DFT results

WC run on MoSnPb [Ima2] (remark: doubtful: it includes the strain energy of another functional's geometry) finished: mixing energy relative to MoSn2 and MoPb2 in the I4/mcm structure = 12.59 meV/atom